DFT results

[r2SCAN] monoclinic Ca3Zn2As4 (calcium zinc arsenide) (C2/m), (010) surface plane, 4.1 Å film: surface energy σ = 0.82 J/m^2
[PBEsol] HfAg3 (P4/nmm), (100) surface, 6.4 Å film: surface energy σ = 1.52 J/m^2
[r²SCAN+SOC] tetragonal Na5BrI4 (110) (I4/mmm), 12.7 Å film (remark: doubtful: it includes the strain energy of another functional's geometry): surface energy σ = 0.12 J/m^2
[r2SCAN] monoclinic InGa2AlSe6 (indium gallium aluminum selenide) (C2/c), (001) surface plane, 9.8 Å film: surface energy σ = 0.31 J/m^2
[PBEsol] rhombohedral Y4AuCu2Zn intermetallic (R-3m), (10-10) surface plane, 7.1 Å film: surface energy σ = 1.31 J/m^2
[HSE06] hexagonal Sc3Cu3SiGe2 (10-10) (P-62m), 5.6 Å film (remark: doubtful: it includes the strain energy of another functional's geometry): surface energy σ = 1.81 J/m^2
[r2SCAN] monoclinic Cu2SbTe3 (010) (Cc), 7.3 Å film: surface energy σ = 0.10 J/m^2
[r2SCAN] rhombohedral BaPtAl2 intermetallic (R3m), (11-20) surface plane, 6.5 Å film: surface energy σ = 0.89 J/m^2
[PET-OMat-S (machine-learned potential)] Ruddlesden–Popper K2NiF4 (001), 6.5 Å film (remark: not the ground state): surface energy σ = 0.20 J/m^2
[r²SCAN+rVV10] orthorhombic Ag2CdSiS2Se2 (110) (Fmm2), 14.1 Å film: surface energy σ = 0.77 J/m^2
[PBEsol+SOC] orthorhombic LiGdO2 (lithium gadolinium oxide) (Pnma), (100) surface plane, 11.3 Å film: surface energy σ = 1.18 J/m^2
[vdW-DF-C09] tetragonal RbLiSe (rubidium lithium selenide) (P4/nmm), (100) surface plane, 16.0 Å film (remark: doubtful: it includes the strain energy of another functional's geometry): surface energy σ = 0.53 J/m^2